Computed values

According to DFT-r2SCAN, Cs5AgF6 [C2/m] has an average Bader volume of Cs of 35.2 Å^3, an average Bader volume of Ag of 25.0 Å^3 and an average Bader volume of F of 17.3 Å^3. At the DFT-r2SCAN level, CaHfMg₁₄ [P6̄m2] shows an average Bader volume of Ca of 16.1 Å^3, an average Bader volume of Mg of 19.4 Å^3 and an average Bader volume of Hf of 88.0 Å^3. At the DFT-r2SCAN level, Ga₁₂MgSc₃ [P4/mmm] shows an average Bader volume of Sc of 11.3 Å^3, an average Bader volume of Mg of 5.9 Å^3 and an average Bader volume of Ga of 19.5 Å^3. According to r²SCAN+rVV10, La₆P₄Sn [Cmcm] has an average Bader volume of La of 25.2 Å^3, an average Bader volume of Sn of 48.0 Å^3 and an average Bader volume of P of 32.7 Å^3. At the DFT-r2SCAN level, In₃Ni₂PtY₃ [P6̄2m] shows an average Bader volume of Y of 16.0 Å^3, an average Bader volume of Ni of 22.4 Å^3, an average Bader volume of Pt of 25.0 Å^3 and an average Bader volume of In of 23.0 Å^3. According to DFT-r2SCAN, CaMoON2 [P1] has an average Bader volume of Ca of 11.9 Å^3, an average Bader volume of Mo of 9.7 Å^3, an average Bader volume of O of 12.6 Å^3 and an average Bader volume of N of 13.7 Å^3. According to DFT-r2SCAN, Zr2NiC [Cmcm] has an average Bader volume of Zr of 13.3 Å^3, an average Bader volume of Ni of 17.7 Å^3 and an average Bader volume of C of 15.5 Å^3. At the DFT-r2SCAN level, AlFe₄Ti [F4̄3m] shows an average Bader volume of Ti of 10.4 Å^3, an average Bader volume of Fe of 13.9 Å^3 and an average Bader volume of Al of 10.5 Å^3. According to DFT-r2SCAN, Co₆S₈Sr [R3̄] has an average Bader volume of Sr of 18.1 Å^3, an average Bader volume of Co of 10.1 Å^3 and an average Bader volume of S of 20.6 Å^3. According to DFT-r2SCAN, In₂K₃O₆Sc [C2/m] has an average Bader volume of K of 17.1 Å^3, an average Bader volume of Sc of 8.6 Å^3, an average Bader volume of In of 12.2 Å^3 and an average Bader volume of O of 14.4 Å^3. At the r²SCAN+rVV10 level, GeHgSe [Pmn2₁] shows an average Bader volume of Hg of 31.2 Å^3, an average Bader volume of Ge of 19.8 Å^3 and an average Bader volume of Se of 27.9 Å^3. According to r²SCAN+rVV10, S₄Te₂Zr₃ [P3m1] has an average Bader volume of Zr of 13.2 Å^3, an average Bader volume of Te of 36.7 Å^3 and an average Bader volume of S of 29.1 Å^3.